Simulation summary

When rhombohedral Na4GaIr3S8 in R-3m, #166 is calculated with HSE06, the theoretical E_gap is 2.30 eV.
We ran r2SCAN on tetragonal MnCu4Zn5 in P4/mmm, #123 and found that its theoretical E_gap is 0.00 eV.
When monoclinic Cs2PuO2Br4 in P2_1/c, #14 is calculated with r2SCAN+U, the theoretical E_gap is 1.40 eV.
We ran HSE06 on hexagonal Zn4InGaO7 in P6_3/mmc, #194 and found that its theoretical E_gap is 2.79 eV. Experiment gives Zn4InGaO7 (amorphous) an optical gap of 2.85 eV (298 K, nominal target composition, film Zn content differs, Tauc plot).
We ran r2SCAN on Li3Y2ScS6 in C2/m and found that its theoretical E_gap is 2.20 eV.
When TlScSe2 in P63/mmc is calculated with HSE06, the theoretical E_gap is 1.10 eV.
We ran r2SCAN on tetragonal NbMn2Al5 in I4/mmm, #139 and found that its theoretical E_gap is 0.00 eV.
We ran HSE06 on 12R-Cs2NaFeF6 and found that its theoretical E_gap is 5.21 eV.
When rhombohedral sodium lanthanum titanate in R3, #146 is calculated with HSE06, the theoretical E_gap is 3.81 eV.
When C15H15BF4N2 in P21 is calculated with HSE06, the theoretical E_gap is 3.70 eV.
We ran HSE06 on orthorhombic Gd3AcV4O16 in C222, #21 and found that its theoretical E_gap is 4.54 eV.
We ran r2SCAN+U on trigonal RbYPuBr6 in P-31c, #163 and found that its theoretical E_gap is 0.89 eV.